{"formula": "hexagonal Co", "sg": "No. 194", "case": "freestanding 0.79-nm-thick (0001)-oriented thin film, 4 layers of atoms, upper face decorated with ordered fluorine adatoms at an areal density of 9.6 nm⁻²", "xc": "GGA-PBEsol", "remark": "not checked against measurements", "adsorption energy per F atom (against ½ F2, negative if bound, without zero-point energy) [eV]": -3.07}